CaPd2Al3 [P6/mmm], r2SCAN structure; r²SCAN + Boltzmann transport with a constant mean free path (remark: this method missed its lab check; a component's sign depends on the scattering that is assumed; the bands' parts of the mean Hall coefficient nearly cancel, so unequal scattering could change even its sign); ordinary weak-field Hall coefficient at 295 K (negative if electron-like) (field along a) 1.37 ×10⁻¹⁰ m³/C; ordinary weak-field Hall coefficient at 295 K (negative if electron-like) (field along c) -5.57 ×10⁻¹⁰ m³/C; ordinary weak-field Hall coefficient at 295 K (negative if electron-like) (averaged over directions) -0.942 ×10⁻¹⁰ m³/C
Mo(CH2CHCH2)* + H* → Mo* + CH3CHCH2* on Mo(111); harmonic transition-state theory on RPBE//rev-vdW-DF2 (remark: the saddle is only one stage's, and another may be higher; DFT didn't follow the whole path; the saddle is mainly another motion than the bond's breaking); log10 of the forward rate constant in s⁻¹ (200 °C, per site at unit coverages) 0.3; log10 of the forward rate constant in s⁻¹ (300 °C, per site at unit coverages) 2.7; log10 of the forward rate constant in s⁻¹ (400 °C, per site at unit coverages) 4.3; log10 of the backward rate constant in s⁻¹ (300 °C, per site at unit coverages) 9.2
aqueous cleavage of the Si-O bond of Si(CH2Cl)(OH)2-OSiH3 (a cluster model of a low-k film or a silane's monolayer) by water (helped by H3PO4), 3 further explicit waters, etchant at 1 mol/L, associative path; r²SCAN-D4/SMD//B3LYP-D4 (remark: this method missed its lab check; in ωB97M-V/SMD it lies below a neighboring minimum, so is no barrier from that side); Gibbs energy of the first transition state relative to the separated reactants (Si-O forms and H transfer, 25 °C) 69.5 kJ/mol; Gibbs energy of the second transition state relative to the separated reactants (Si-O breaks and H transfer, 25 °C) 76.6 kJ/mol
Zr5Pd9P7 [Amm2], r2SCAN structure, axes a < c < b; DFT (r2SCAN); ballistic conductance per area (across the (001) plane) 0.151 ×10¹⁵ S/m²; ballistic conductance per area (across the (100) plane) 0.133 ×10¹⁵ S/m²; ballistic conductance per area (across the (010) plane) 0.103 ×10¹⁵ S/m²; ballistic conductance per area (across the (110) plane) 0.133 ×10¹⁵ S/m²; ballistic conductance per area (across the (101) plane) 0.150 ×10¹⁵ S/m²; ballistic conductance per area (across the (011) plane) 0.150 ×10¹⁵ S/m²
Ag_Ni in δ-Ni2Si(100) (Ni-terminated, 0.7 Å below the surface), axes b < a < c, Ag relaxes off the site; rev-vdW-DF2 (remark: this method missed its lab check on pure metals); segregation energy (from the like site 3.8 Å deep, negative if this site is favored) -1.20 eV
PtAl [P2_13], 0.2 at.% excess Al; PBEsol + transition-state theory with r²SCAN vibrations (remark: the same calculation in r2SCAN missed its lab check on diffusion in compounds; a lower path may exist); Arrhenius activation energy at 300 °C of the net-transport (not tracer) diffusivity of Pt 2.79 eV; log10 of the net-transport (not tracer) diffusivity of Pt in cm²/s at 100 °C -40.0; log10 of the net-transport (not tracer) diffusivity of Pt in cm²/s at 300 °C -26.8; log10 of the net-transport (not tracer) diffusivity of Pt in cm²/s at 400 °C -23.2
amorphous SiO2 with 4.1 OH/nm², reaction O-H* + HfCp2Me2 → O-Hf(C5H5)2Me* + CH4 (HfCp2Me2 = bis(cyclopentadienyl)dimethylhafnium) at a full inhibitor layer of trimethoxy(propyl)silane (bound by Si(nPr)(OMe)3 + H* → SiC5H13O2* + CH4O; 2.8 per nm²), less one molecule per cell,, 1.45 nm² cell, gas at 10 Pa; transition-state theory on ωB97M-V//r²SCAN+rVV10 (remark: not checked against measurements; one patch of a glass that a learned potential made; the slab has a lower form; with estimated vibrations); Arrhenius activation energy of the reaction from the adsorbed state (250 °C) 0.84 eV; log10 of the rate constant of the reaction from the adsorbed state in s⁻¹ (250 °C) 2.8; log10 of the reverse rate constant in s⁻¹ (250 °C) -14.0; Arrhenius activation energy of desorption of the gaseous product (250 °C) 0.29 eV; log10 of the rate constant of desorption of the gaseous product in s⁻¹ (250 °C) 9.8; log10 of the reaction probability per collision (250 °C) -7.5
In-Ga-Zn oxide (amorphous, 5:1:6 metal atomic ratio), In atom (bonded to 6 O; 3.03 Å from the defect) at an O vacancy holding one H (charge -1; as H on metal; the missing O was bonded to 2 In and 2 Zn; nearest metals Zn at 1.8 Å, In at 2.0 Å, Zn at 2.3 Å, In at 2.7 Å and In at 3.7 Å); HSE06 on r²SCAN geometries (remark: such values missed their lab check, which had only other elements; a learned potential made the glass; it may ionize in a larger cell; metals trap two of the electrons, and in HSE06 such forms are almost never as stable as charge +1); quadrupole coupling C_Q of ¹¹⁵In 183 MHz
initially bare diamond(100), with symmetric dimers (2×1), after adsorbing 7.9 H per nm², reaction H(g) → H(surface), 1.01 nm² cell; HSE06//r²SCAN+rVV10 (remark: r2SCAN+rVV10 missed its lab check on metals; r2SCAN+rVV10's magnetism here may be an artefact); mean reaction energy (from zero up to this coverage) -4.38 eV
Si–Si scission by aqueous NH4⁺/HF2⁻ in Si(SiH3)F2-SiH3 (Si cluster model), 3 further explicit waters, etchant at 1 mol/L, its parts already together, associative path; PBE0-D3(BJ)/SMD//B3LYP-D4 (remark: this method missed its lab check); Gibbs energy of the reactant complex relative to the separated reactants (25 °C) 27.3 kJ/mol; Gibbs energy of the first transition state relative to the separated reactants (Si-F forms, 25 °C) 27.2 kJ/mol; Gibbs energy of the first intermediate relative to the separated reactants (adduct, 25 °C) 4.3 kJ/mol; Gibbs energy of the second intermediate relative to the separated reactants (with the bond broken and a new group on the center, 25 °C) 64.5 kJ/mol; Gibbs energy of the third intermediate relative to the separated reactants (with the bond broken and a new group on the center, 25 °C) 43.2 kJ/mol; Gibbs energy of the product complex relative to the separated reactants (25 °C) -104.8 kJ/mol
pair of neutral Y and Os atoms in vacuum, lowest electronic state found, classical scattering by the repulsive part of the potential, by centre-of-mass energy; scalar-relativistic CCSD(T) (remark: not checked against measurements); momentum-transfer cross section (at 100 eV) 4.80 Å²; momentum-transfer cross section (at 300 eV) 3.25 Å²; momentum-transfer cross section (at 1000 eV) 1.91 Å²
Ru [P63/mmc], free-standing 0.62 nm diameter [2-1-10] nanowire, 6 atoms per repeat; RPBE on rescaled r²SCAN geometries (remark: this method missed its lab check on elements' work functions); work function 4.26 eV
AlN(0001) surface with 3/4 ML NH2 and 1/4 ML NH3 atop the surface Al atoms, etch step *Al + *NH2 + HCl(g) + H2O(g) → *Al-Cl + H2O(g) + NH3(g) (HCl turning NH2 into NH3, with H2O as the proton's relay), 1.00 nm² cell; r²SCAN+rVV10 (remark: the polar slab has an unscreened field); zero-point correction to the activation barrier (from an intermediate) -0.02 eV; zero-point correction to the transition-state energy (relative to the separated reactants) 0.26 eV; zero-point correction to the co-adsorption energy of both molecules before reaction 0.13 eV; zero-point correction to the reaction energy (from the separated reactants to the separated products) 0.06 eV
reaction CoH(PF3)4(g) + 2 SiH2I2(g) → CoSi(s) + SiI4(g) + 4 PF3(g) + 5/2 H2(g); optB88-vdW//rev-vdW-DF2 (remark: this method missed its lab check, putting depositions too far uphill); electronic reaction energy 0.88 eV; reaction free energy with each gas at 1 bar (200 °C) -2.37 eV; reaction free energy with each gas at 1 bar (300 °C) -2.98 eV; reaction free energy with each gas at 1 bar (400 °C) -3.57 eV
gallium mononitride [P6_3mc], Ga-site Fe at a c-type TSD, Burgers vector [0001], line along [0001], lowest core structure found, one defect per 10.4 Å of line; DFT (r2SCAN) (remark: not checked against measurements; an electronic state is unsure); transition level above the bulk valence band (+1/0, at the core) 1.35 eV; transition level above the bulk valence band (0/-1, at the core) 1.94 eV; transition level above the bulk valence band (+1/0, in the bulk) 0.01 eV
Al0.67Sc0.33N, layered hexagonal, buckling suppressed by constraint, B dopant on 8.33% of cation sites, stress-free, one quasi-random Al28Sc16B4N48 cell; DFT (PBEsol) (remark: not checked against measurements); energy relative to the wurtzite phase 107.2 meV per formula unit